According to r2SCAN+rVV10, ordered chalcopyrite ZnSnP₂ has a relative energy of the α-NaFeO2-type form of 294 meV per atom.